Calculated properties

tetragonal Sn2AlNb5 (I4/mcm, #140)
functional: r2SCAN
mean Nb Bader volume: 17.5 Å3
mean Al Bader volume: 14.8 Å3
mean Sn Bader volume: 22.7 Å3

hexagonal InHfPt2 (P6_3/mmc, #194)
functional: r2SCAN
mean Pt Bader volume: 22.0 Å3
mean Hf Bader volume: 13.8 Å3
mean In Bader volume: 16.2 Å3

Cu2AuGa (P4/mmm)
functional: r2SCAN
mean Cu Bader volume: 11.8 Å3
mean Au Bader volume: 19.0 Å3
mean Ga Bader volume: 12.8 Å3

tetragonal Sc2BaSb2 (I4/mmm, #139)
functional: r2SCAN+rVV10
mean Ba Bader volume: 30.4 Å3
mean Sc Bader volume: 14.7 Å3
mean Sb Bader volume: 47.5 Å3

orthorhombic GaZn2LaGe (Imm2, #44)
functional: r2SCAN
mean La Bader volume: 22.8 Å3
mean Zn Bader volume: 16.9 Å3
mean Ga Bader volume: 18.5 Å3
mean Ge Bader volume: 22.9 Å3

tetragonal Sn3Pt4MnBa2 (P-4m2, #115)
functional: r2SCAN
mean Ba Bader volume: 25.3 Å3
mean Mn Bader volume: 14.9 Å3
mean Pt Bader volume: 27.2 Å3
mean Sn Bader volume: 21.0 Å3

ScVO3 (R-3)
functional: r2SCAN+U
mean Sc Bader volume: 8.5 Å3
mean V Bader volume: 8.1 Å3
mean O Bader volume: 12.7 Å3

hexagonal Ru6HfP4 (P-6m2, #187)
functional: r2SCAN
mean Hf Bader volume: 13.1 Å3
mean Ru Bader volume: 14.2 Å3
mean P Bader volume: 12.9 Å3

tetragonal Sn5GaIn (P4/mmm, #123)
functional: r2SCAN
mean In Bader volume: 24.8 Å3
mean Ga Bader volume: 20.4 Å3
mean Sn Bader volume: 28.5 Å3

orthorhombic FeCu3BiY2Sr3O12 (Amm2, #38)
functional: r2SCAN+U
mean Sr Bader volume: 16.4 Å3
mean Y Bader volume: 11.8 Å3
mean Bi Bader volume: 20.1 Å3
mean Cu Bader volume: 9.5 Å3
mean Fe Bader volume: 8.1 Å3
mean O Bader volume: 13.1 Å3

tetragonal Ir3RuLa2Ge4 (P-4m2, #115)
functional: r2SCAN
mean La Bader volume: 20.3 Å3
mean Ru Bader volume: 18.8 Å3
mean Ir Bader volume: 22.6 Å3
mean Ge Bader volume: 15.0 Å3

monoclinic RhMn3Li2O8 (C2/m, #12)
functional: r2SCAN+U
mean Li Bader volume: 3.2 Å3
mean Mn Bader volume: 7.1 Å3
mean Rh Bader volume: 12.1 Å3
mean O Bader volume: 12.9 Å3

Fr2Fe2Cl7 (Cm)
functional: r2SCAN+U+rVV10
mean Fr Bader volume: 42.2 Å3
mean Fe Bader volume: 13.7 Å3
mean Cl Bader volume: 35.1 Å3

monoclinic TaAsO4 (C2/m, #12)
functional: r2SCAN+rVV10
mean Ta Bader volume: 8.8 Å3
mean As Bader volume: 19.3 Å3
mean O Bader volume: 13.5 Å3

Zr9Co2P4 (P4/mbm)
functional: r2SCAN
mean Zr Bader volume: 16.8 Å3
mean Co Bader volume: 16.2 Å3
mean P Bader volume: 21.2 Å3

monoclinic WRb2O2F4 (C2/m, #12)
functional: r2SCAN
mean Rb Bader volume: 24.6 Å3
mean W Bader volume: 8.6 Å3
mean O Bader volume: 16.9 Å3
mean F Bader volume: 14.7 Å3

trigonal HgAg5SbO6 (P-31c, #163)
functional: r2SCAN
mean Ag Bader volume: 18.1 Å3
mean Hg Bader volume: 17.8 Å3
mean Sb Bader volume: 9.2 Å3
mean O Bader volume: 11.8 Å3

Ca3Zn4Si2 (C2/m)
functional: r2SCAN
mean Ca Bader volume: 14.2 Å3
mean Zn Bader volume: 22.1 Å3
mean Si Bader volume: 29.0 Å3

monoclinic Rb6H2I3Br (C2/m, #12)
functional: r2SCAN+rVV10
mean Rb Bader volume: 31.6 Å3
mean H Bader volume: 27.4 Å3
mean I Bader volume: 60.7 Å3
mean Br Bader volume: 47.7 Å3

rhombohedral UHgBr3 (R-3, #148)
functional: r2SCAN+rVV10
mean Hg Bader volume: 39.4 Å3
mean U Bader volume: 22.4 Å3
mean Br Bader volume: 38.0 Å3

tetragonal AuFr5O2Te (P4/mmm, #123)
functional: r2SCAN+rVV10
mean Fr Bader volume: 42.7 Å3
mean Au Bader volume: 35.1 Å3
mean O Bader volume: 15.9 Å3
mean Te Bader volume: 62.1 Å3

Sc4RuIr3 (I4/mmm)
functional: r2SCAN
mean Sc Bader volume: 9.5 Å3
mean Ru Bader volume: 21.2 Å3
mean Ir Bader volume: 24.1 Å3

monoclinic Bi2RhMg8 (C2/m, #12)
functional: r2SCAN
mean Mg Bader volume: 9.3 Å3
mean Rh Bader volume: 66.4 Å3
mean Bi Bader volume: 55.0 Å3

cubic Cu3Ho3Sb4 (I-43d, #220)
functional: r2SCAN
mean Ho Bader volume: 16.7 Å3
mean Cu Bader volume: 15.8 Å3
mean Sb Bader volume: 29.4 Å3

tetragonal GaPdSrGe2 (I-4m2, #119)
functional: r2SCAN
mean Sr Bader volume: 18.5 Å3
mean Pd Bader volume: 21.5 Å3
mean Ga Bader volume: 17.3 Å3
mean Ge Bader volume: 21.7 Å3

orthorhombic Ga5Ru6Sb (Immm, #71)
functional: r2SCAN
mean Ru Bader volume: 16.3 Å3
mean Ga Bader volume: 11.0 Å3
mean Sb Bader volume: 14.9 Å3

orthorhombic C8H20N2O2Sn (Aea2, #41)
functional: r2SCAN+rVV10
mean N Bader volume: 9.1 Å3
mean H Bader volume: 6.8 Å3
mean Sn Bader volume: 31.1 Å3
mean C Bader volume: 8.2 Å3
mean O Bader volume: 15.4 Å3

orthorhombic SnGa2Rh (Cmcm, #63)
functional: r2SCAN
mean Rh Bader volume: 19.0 Å3
mean Ga Bader volume: 15.8 Å3
mean Sn Bader volume: 19.6 Å3

Ag2CuAsO4 (P1)
functional: r2SCAN
mean Ag Bader volume: 18.5 Å3
mean Cu Bader volume: 11.3 Å3
mean As Bader volume: 7.6 Å3
mean O Bader volume: 13.0 Å3

orthorhombic C20H30Br2Th (Fmm2, #42)
functional: r2SCAN+rVV10
mean Th Bader volume: 22.2 Å3
mean C Bader volume: 9.7 Å3
mean H Bader volume: 7.2 Å3
mean Br Bader volume: 40.6 Å3

monoclinic VSe2 (C2/m, #12)
functional: r2SCAN+rVV10
mean V Bader volume: 9.7 Å3
mean Se Bader volume: 26.7 Å3

orthorhombic BiCdSrK2Sb (Pmc2_1, #26)
functional: r2SCAN+rVV10
mean K Bader volume: 23.7 Å3
mean Sr Bader volume: 21.9 Å3
mean Cd Bader volume: 27.8 Å3
mean Bi Bader volume: 52.4 Å3
mean Sb Bader volume: 54.4 Å3